Calculated properties

Calculations on an ordered monolayer of the phosphonic acid C12H24F3O3P (R-PO(OH)2 → RPO3H* + H*, R = 12,12,12-trifluorododecyl, H* on a surface anion) on bare wurtzite ZnO(10-10) (2.39 molecules per nm², 2 per cell) with BEEF-vdW on rev-vdW-DF2 geometries (remark: this kind of calculation missed its lab check; such changes were mostly too negative; protons moved, so the layer isn't quite the equation's product) yield a ΔWF upon coating (vacuum-level offset, band bending not included) of 1.01 eV.

With ωB97M-V/SMD//B3LYP-D4, we obtain for the aqueous cleavage of the Si-N bond of Si(NH2)(OH)2-NHSiH3 (a cluster model of silicon nitride) by two HF (3 further explicit waters, etchant at 1 mol/L, its parts already together, associative path) (remark: this method missed its lab check; no saddle was found, so a constrained structure stands in for it) a G(TS3, Si-N breaking) − ΣG(isolated reactants) at 25 °C of -26.8 kJ mol⁻¹.

With r2SCAN, we obtain for an O atom (bonded to 3 In and 1 Zn; 3.99 Å from the defect) at interstitial H (charge -1; as H on metal; nearest metals In at 1.8 Å, Zn at 2.0 Å, Ga at 2.7 Å, In at 2.8 Å and Zn at 2.9 Å) in amorphous 3:1:2 indium-gallium-zinc oxide (remark: such values missed their lab check; a learned potential made the glass; usually not the lowest form at this charge; includes a lasting rearrangement of the glass) a ¹⁷O C_Q of -1.67 MHz and a quadrupole asymmetry parameter η of 0.88.

Calculations on an O atom (bonded to 4 Zn; 3.88 Å from the defect) at interstitial H (charge +1; as a hydroxyl; nearest metals Zn at 2.5 Å, Ga at 2.5 Å, Zn at 2.5 Å, Zn at 2.6 Å and Zn at 2.7 Å) in amorphous Ga-Zn-O with Ga:Zn = 1:5 with r2SCAN (remark: not checked against measurements; a learned potential made the glass; without the cell's charged background, about 0.2 eV higher per unit of positive charge; with the core hole its sign may differ) yield an O 1s BE shift (initial state only) vs. mean O BE of the defect-free film of 0.00 eV and an O 1s binding energy shift without final-state effects, relative to the same atom in the absence of the defect of 0.11 eV.

With RPBE, we obtain for diffusion of the pair of substitutional C and a vacancy on Si sites along the (131) twin boundary in C54 TiSi2 (with a the shortest axis and c the longest) (remark: not checked against measurements) a ΔEm ([10-1]) of 1.32 eV, an in-plane migration barrier perpendicular to [10-1] of 1.77 eV, a lowest-direction migration energy relative to bulk of 0.21 eV and a migration barrier in the easiest direction minus the bulk's, plus the segregation energy of -1.37 eV.

With HSE06 on r2SCAN geometries, we obtain for AlAs (F-43m) with 6.25% of the Al atoms replaced by Cd (1.4×10²¹ cm⁻³) (periodic charge-neutral doping, pristine r2SCAN lattice constants, SOC not included) (remark: not checked against measurements; the mass is rough, as the band is strongly mixed) a doped-to-undoped band velocity ratio at the Fermi surface, corrected for supercell band folding of 0.98.

With HSE06, we obtain for an As-for-Mg substitution in tetragonal MgZnSe2 in P-4m2 (atomically ordered alloy) a most positive stable charge state of 2 e and a lowest stable net charge of -1 e.

Calculations on an interstitial Cu atom in orthorhombic PbZrO3 with HSE06 (remark: a lower state may be missing; the carriers may be the host's own; less sure for a partly filled d or f shell; the host's gap is unsure; this method missed its lab check) yield an ε(3+/2+) − Ev of 0.57 eV, an Ec − ε(3+/2+) of 3.36 eV, an ε(2+/+) − Ev of 1.50 eV, an Ec − ε(2+/+) of 2.42 eV, an ε(+/-) − Ev of 3.46 eV and an Ec − ε(+/-) of 0.47 eV.